{"formula": "rutile GeO2", "sg": "P42/mnm", "case": "Ga on Ge's site next to a vacancy of O, charge 0, spin 1/2, about Cs symmetry, nucleus: O with 2 Ge at 1.86 to 1.88 Å and 1 Ga at 1.89 Å, 1.86 Å from the atom with the most spin", "xc": "r2SCAN on HSE06 geometries", "remark": "this charge is never the stable one; in a test radical the isotropic part was over 25% off the all-electron value", "¹⁷O isotropic hyperfine coupling constant [MHz]": -127, "anisotropic part b of the ¹⁷O hyperfine interaction (A∥ = a_iso + 2b) [MHz]": -11.5}
{"formula": "HfZrO4 (HZO)", "sg": "Pc", "case": "zirconium-site lanthanum neighboring zirconium-site lanthanum, polar orthorhombic phase, Hf and Zr in alternate (001) planes, charge -1, spin 1/2, about C1 symmetry, nucleus: O with 2 Hf at 2.08 to 2.13 Å and 2 La at 2.30 to 2.39 Å, 4.59 Å from the atom with the most spin", "xc": "HSE06", "remark": "this charge is never the stable one", "¹⁷O isotropic hyperfine coupling constant [MHz]": -4.68, "anisotropic part b of the ¹⁷O hyperfine interaction (A∥ = a_iso + 2b) [MHz]": -3.14, "CQ(¹⁷O) [MHz]": -2.01, "nuclear quadrupole coupling asymmetry η": 0.76, "net unpaired spin inside the atomic Voronoi polyhedron [electrons]": 0.018, "s-projected spin magnetization within the atom's PAW sphere [electrons]": 0.001}
{"formula": "α-quartz silicon dioxide", "sg": "P3221", "case": "oxygen-site carbon neighboring interstitial potassium, charge 0, spin 1/2, about C1 symmetry, nucleus: O with 2 Si at 1.61 Å, 2.74 Å from the atom with the most spin", "xc": "HSE06", "¹⁷O isotropic hyperfine coupling constant [MHz]": -5.74, "anisotropic part b of the ¹⁷O hyperfine interaction (A∥ = a_iso + 2b) [MHz]": -1.53, "CQ(¹⁷O) [MHz]": -5.23, "nuclear quadrupole coupling asymmetry η": 0.18, "net unpaired spin inside the atomic Voronoi polyhedron [electrons]": 0.009, "s-projected spin magnetization within the atom's PAW sphere [electrons]": 0.001}
{"formula": "monoclinic gallium(III) oxide", "case": "gallium-site potassium, charge -1, spin 1/2, on the Ga site with 6 O at a mean 2.00 Å, about C1 symmetry, nucleus: O with 2 Ga at 1.91 to 2.08 Å and 1 K at 2.35 Å, with the most spin", "xc": "HSE06", "remark": "this charge is never the stable one", "¹⁷O isotropic hyperfine coupling constant [MHz]": -62.3, "anisotropic part b of the ¹⁷O hyperfine interaction (A∥ = a_iso + 2b) [MHz]": -126, "CQ(¹⁷O) [MHz]": -13.1, "nuclear quadrupole coupling asymmetry η": 0.58, "net unpaired spin inside the atomic Voronoi polyhedron [electrons]": 0.832, "s-projected spin magnetization within the atom's PAW sphere [electrons]": 0.014}
{"formula": "hafnon (hafnium orthosilicate)", "case": "silicon antisite on the hafnium site neighboring the oxygen vacancy, charge +1, spin 1/2, about Cs symmetry, nucleus: O with 1 Si at 1.63 Å and 2 Hf at 2.20 to 2.23 Å, 1.63 Å from the atom with the most spin", "xc": "DD-PBE0 on HSE06 geometries", "remark": "this charge is never the stable one", "¹⁷O isotropic hyperfine coupling constant [MHz]": -68.0, "anisotropic part b of the ¹⁷O hyperfine interaction (A∥ = a_iso + 2b) [MHz]": -14.7, "CQ(¹⁷O) [MHz]": 3.57, "net unpaired spin inside the atomic Voronoi polyhedron [electrons]": 0.093}
{"formula": "polar orthorhombic hafnia", "sg": "Pca21", "case": "hafnium-site magnesium neighboring hafnium-site scandium, charge 0, spin 1/2, about C1 symmetry, nucleus: O with 3 Hf at 2.05 to 2.26 Å, 2.48 Å from the atom with the most spin", "xc": "PBEsol on HSE06 geometries", "remark": "a lower, rearranged state exists; the electron may be partly the host's own", "¹⁷O isotropic hyperfine coupling constant [MHz]": -15.9, "anisotropic part b of the ¹⁷O hyperfine interaction (A∥ = a_iso + 2b) [MHz]": -28.8, "net unpaired spin inside the atomic Voronoi polyhedron [electrons]": 0.184}
{"formula": "periclase (magnesia)", "case": "magnesium-site scandium neighboring the magnesium vacancy, charge 0, spin 1/2, about Cs symmetry, nucleus: O with 6 Mg at 2.08 to 2.14 Å, 2.94 Å from the atom with the most spin, mean of 2 alike", "xc": "PBEsol on HSE06 geometries", "remark": "HSE06, which gave the structure, may spread the hole too far", "¹⁷O isotropic hyperfine coupling constant [MHz]": -1.15, "anisotropic part b of the ¹⁷O hyperfine interaction (A∥ = a_iso + 2b) [MHz]": -5.91, "CQ(¹⁷O) [MHz]": -0.70, "net unpaired spin inside the atomic Voronoi polyhedron [electrons]": 0.037}
{"formula": "rutile stannic oxide", "case": "tin-site mercury, charge -1, spin 1/2, about C2h symmetry, nucleus: O with 2 Sn at 2.03 Å and 1 Hg at 2.18 Å, 2.18 Å from the atom with the most spin, mean of 2 alike", "xc": "DD-PBE0 on HSE06 geometries", "¹⁷O isotropic hyperfine coupling constant [MHz]": -54.3, "anisotropic part b of the ¹⁷O hyperfine interaction (A∥ = a_iso + 2b) [MHz]": -28.9, "CQ(¹⁷O) [MHz]": 7.94, "net unpaired spin inside the atomic Voronoi polyhedron [electrons]": 0.173}